Calculated properties

| formula | space group | case | method | remark | result |
|---|---|---|---|---|---|
| gallium phosphide (GaP) | F-43m | Ga knock-on, 13.1 eV PKA bonded to 4 P, 144-atom supercell, 0 K, recoil along [-1 1 0.2], 43° from the direction to a bonded neighbor, impact parameter 0.5 Å relative to the Ga atom 3.8 Å ahead, single trajectory | RPBE on r²SCAN geometries | not checked against measurements | stored energy E_stored of the displacement damage after structural relaxation 5.65 eV |
| hydrogen interstitial defect in a-In-Ga-O, In/Ga = 1/2 | - | model 6 (180 atoms/cell) | DD-PBE0 + transition-state theory with r²SCAN prefactors | a learned potential made the glass; the activation energy is too high, to judge by measurements | log10 of the defect diffusion coefficient in cm²/s for charge state +1 at 100 °C -17.1 |
| (101) surface of α-cristobalite SiO2 with a single-silanol density of 4.9 nm⁻² | - | Zr atom (in a molecule with no bond to the surface; bonded to 3 N and 5 C) of intact adsorbed ZrCp(NMe2)3, surface concentration Γ = 0.61 nm⁻² | PBEsol ΔSCF on r²SCAN+rVV10 geometries | not checked against measurements; at best metastable, as a reacted form is lower; less sure for a transition metal in a compound | ΔEB(Zr 3d5/2) referenced to Zr bonded to 3 N and 5 C in gas-phase CpZr(NMe2)3 0.71 eV |
| reduced-density amorphous InGaZnO4 (ρ = 5.24 g cm⁻³) | - | O atom (bonded to 3 Zn; 3.00 Å from the defect) at an O vacancy with one H 3.7 Å away (charge -1; as H on metal; the missing O was bonded to 1 In and 2 Zn; the metals nearest to the vacant site are In at 1.7 Å, Zn at 1.8 Å, Zn at 1.9 Å, Zn at 2.5 Å and Zn at 3.2 Å) | DFT (r2SCAN) | such values missed their lab check; a learned potential made the glass; metals trap two of the electrons, and in HSE06 such forms are almost never as stable as charge +1 | oxygen-17 quadrupolar coupling C_Q 3.98 MHz; η (EFG) 0.31 |
| bare Mo(110) | - | band of the antisymmetric deformation of CH3 bonded to three Mo (mixed with the umbrella of CH3 bonded to three Mo; the lower in wavenumber of 2 such; one mode per cell) at the reacting site after the step GaMe3 → GaMe2* + Me*, 1.1 nm² cell | rev-vdW-DF2 | not checked against measurements; the product may have lower forms | IR intensity per cell with the field normal to the surface 4.9 km/mol |
| silicon carbide (SiC) | P63mc | Na interstitial at a 1SSF(3,1) on (0001), 4H stacking, Zhdanov indices ordered towards the Si face, total charge +1 e | PBEsol on rescaled r²SCAN geometries (VASP) | not checked against measurements; uncertain by about 0.005 eV from the potential step across the fault | guest–fault segregation energy from the favourable side of the polar fault, lowest site near its centre, negative if bound 0.007 eV |
| reaction SiCl* → Cl* + Si* on Si-terminated NbSi2(10-12) precovered with 3.9 N per nm² | - | simulation cell of 1.53 nm² in the surface plane | optB88-vdW//rev-vdW-DF2 | not checked against measurements; the surface itself rearranges; the layer rearranges into a lower form than its reference; the layer has a lower arrangement that the search missed; the search may have missed a lower arrangement of the layer | reaction energy at infinite separation of the adsorbed species 0.01 eV |
| gaseous GeH2(OMe) | - | name: dihydrido(methoxo)germanium | binary-encounter-Bethe (BEB) theory on Hartree-Fock orbitals with an ωB97M-V threshold | this method missed its lab check | maximum total EI cross section 8.33 Å² |
| vanadium disilicide (VSi2) | P6222 | He diffusing interstitially | RPBE on rescaled r²SCAN geometries | not checked against measurements; reaching this path from the most stable site may cost more | classical energy barrier to three-dimensional migration (no ZPE) 0.30 eV; Em for 3D diffusion (incl. r2SCAN ZPE) 0.27 eV |
| wurtzite GaN | P63mc | Fe on Ga's site next to Li on Ga's site, charge 0, spin 5/2, about C1 symmetry, nucleus: Ga with 4 N at 1.94 to 1.95 Å, 3.21 Å from the atom with the most spin | DD-PBE0 on HSE06 geometries | the ground state is unsure; may be spin-contaminated | e²qQ/h for ⁶⁹Ga 9.21 MHz; spin density integrated over the atom's Voronoi cell 0.018 electrons |
| interstitial N2 molecule in a-InGaZnO of composition In:Ga:Zn = 5:1:6 | - | average over sites adjacent to voids | hybrid DFT (HSE06) | a learned potential made the glass; not checked against measurements; a lower hop is often missed; one hop doesn't show how mobile it is | E_mig of the lowest-barrier single jump of N2 at q = 0 1.74 eV |
| reaction IrO(MeCp)* → Ir(MeCp)* + O* on Ir(211) | - | - | harmonic transition-state theory on RPBE//rev-vdW-DF2 | an adsorbate's ring lies on the surface, and has nearly left its metal | log₁₀ of the forward rate constant kf (s⁻¹) at 200 °C 8.5; log₁₀ of the forward rate constant kf (s⁻¹) at 300 °C 9.3; log₁₀ of the forward rate constant kf (s⁻¹) at 400 °C 9.8 |
| AlGaSb2 | P-4m2 | vanadium on the Ga site, atomically ordered alloy | DD-RSH-CAM | spin-orbit coupling matters here, and is left out; less sure for a partly filled d or f shell; this method missed its lab check | acceptor level (0/-1) above Ev 0.50 eV; acceptor level (0/-1) below Ec 0.66 eV |
| Cl_Cu substitutional defect at the Σ5(310)[001] STGB in fcc Cu | - | 40-site bicrystal (narrowest width 3.6 Å, GBs 12 Å apart) with one Cl per 0.20 nm² of GB, stretched normal to the GB plane at 0 K with the lateral cell vectors frozen | RPBE | not checked against measurements; a rearranged structure's, as its atoms slid first; usually a few % past an instability | theoretical tensile strength from the maximum of the normal stress–strain curve 5.9 GPa |
| LiNbO3-type lithium tantalate | - | Re on the Ta site | r²SCAN with HSE06 band edges | spin-orbit coupling matters here, and is left out; a charge may not be stable; less sure for a partly filled d or f shell; the host's gap is unsure | double acceptor level (-1/-2) above Ev 4.98 eV; double acceptor level (-1/-2) below Ec 0.46 eV; transition level (-2/-4) above Ev 5.18 eV; transition level (-2/-4) below Ec 0.25 eV |
| TiSi2 | Fddd | randomly placed Zn atoms on Si sites, 2.9 per 100 lattice sites, or 4% of the Si sites, atoms at rest, averaged over directions | PBEsol + Kubo-Greenwood | - | ρ0 19.9 micro-ohm cm; residual resistivity per unit defect concentration 7.0 μΩ cm per % of sites |
| In-Ga-Zn oxide (amorphous, 2:3:1 metal atomic ratio) | - | In atom (bonded to 5 O; 2.68 Å from the defect) at interstitial H (charge -1; as a hydroxyl; nearest metals In at 2.6 Å, In at 2.7 Å, In at 2.7 Å, In at 2.8 Å and In at 2.9 Å) | LAK on r²SCAN geometries | such values missed their lab check, which had only other elements; a learned potential made the glass; it may ionize in a larger cell; metals trap two of the electrons, and in HSE06 such forms are almost never as stable as charge +1; includes a lasting rearrangement of the glass | ¹¹⁵In quadrupole coupling C_Q (eQV_zz/h) -174 MHz |
| ZnMgO2 | Pmc21 | Cl on the O site, ordered alloy, Wyckoff position 2a, neighbors: 2 Mg + 2 Zn, mean distance 1.98 Å | HSE06 + a hydrogenic model with r²SCAN's band mass | the host's gap may be too narrow; this method missed its lab check | donor level (+1/0) above Ev 3.78 eV; donor level (+1/0) below Ec 0.08 eV |
| CH3CHCHC* → CH2CHCHC* + H* step on a η2-CuAl(001) slab with Al/Cu termination, Miller indices referred to axes b < c < a | - | - | r²SCAN+rVV10//rev-vdW-DF2 | not checked against measurements | reaction energy at infinite separation of the adsorbed species 0.14 eV |
| adsorbate-free As-terminated Si(001) surface with 2×1 periodicity | - | neutral In atom on Si's site, 2.36 nm² slab cell | r²SCAN+rVV10 | this method missed its lab check; includes a rearrangement of the surface | segregation energy from the ninth to the third atomic layer (under a dimer row), negative if favourable 0.28 eV |
| restructured, hydroxylated tetragonal-phase SrTiO3(001) slab, SrO-terminated, with OH bridging pairs of Sr and lattice OH, 3.3 OH per square nanometre swapped for Cl | - | lateral cell area of 1.21 nm² | r²SCAN+rVV10 | - | ⟨q_Bader⟩, added Cl, CN_Sr = 2 -0.79 e; r(Cl-Sr), average bond length for added Cl atoms bonded to 2 Sr 2.915 angstrom |
| gas-phase reaction PtHCl(CO)2 + H2 → PtH2(CO)2 + HCl | - | - | ωB97M-V//ωB97X-D3(BJ) | this method missed its lab check on activation energies | Δ‡H at 298 K (singlet PES, referenced to separated reactants) 126.8 kJ mol⁻¹ |
| antipolar orthorhombic (Pbca) Hf0.5Zr0.5O2 doped with 6.25 cat.% Ho, charge-compensated by oxygen vacancies on 1.56% of the O sites | - | zero pressure, one Hf15Zr15Ho2O63 SQS | HSE06 on r²SCAN+rVV10 geometries | not checked against measurements; 4f levels left out | calculated electronic band gap (counting any defect levels) 5.02 eV |
| gaseous c-Si5H10 | - | name: cyclopentasilane | binary-encounter-Bethe (BEB) theory on G0W0 levels//ωB97X-D3(BJ) | not checked against measurements | electron-impact TICS at 10 eV 0.134 Å²; electron-impact TICS at 12 eV 1.52 Å²; electron-impact TICS at 15 eV 5.30 Å²; electron-impact TICS at 20 eV 11.3 Å²; electron-impact TICS at 30 eV 18.6 Å²; electron-impact TICS at 50 eV 22.4 Å² |